First-principles data

| Compound | Case | Method | Remark | Result |
|---|---|---|---|---|
| clean Si(001)-(2×1) | reaction SiHCl(g) → SiHCl* (addition to dangling bonds; the Si atom bridges the two sites) at neighbouring atoms of two dimers in one row (bare Si and bare Si), surface cell area 2.36 nm² | r²SCAN+rVV10 | a state with two lone dangling bonds may have a lower, spin-polarized form | product Si-Si bond distance (shorter of the two bonds formed) 2.39 Å; bond length r(Si–Si) in the reaction product (longer of two bonds created) 2.40 Å |
| otherwise H-covered 4H-SiC(000-1) with bilayer steps | reaction SiH3Cl(g) → SiH3* + Cl* (dissociative adsorption) at two neighbouring atoms of a step's edge (bare Si and bare Si), 2.62 nm² cell | r²SCAN+rVV10 | - | r(Si-Si), bond formed, in the product geometry 2.39 Å; r(Cl-Si), bond formed, in the product geometry 2.12 Å |